Simulation summary

| compound | system | functional | remark | d(Mo–O) [angstrom] | minimum Mo–Mo bond length [angstrom] | upper end of the Mo–Mo bond-length range [angstrom] | d(Mo–F_ads) [angstrom] |
|---|---|---|---|---|---|---|---|
| Mo(110) with half a monolayer of O adsorbed at three-fold hollows in a (2×1) pattern | surface Mo atom (bonded to O and 10 Mo, and to F of the adsorbate; 1.1 Å below the adsorbate-free surface's top heavy atom; one of 4 alike) beside reacted MoF6 (split into F4Mo (on Mo and O) and 2 × F (on Mo)), coverage 0.89 per nm² | r2SCAN+rVV10 | other products may be lower | 2.05 | 2.57 | 3.29 | 2.22 |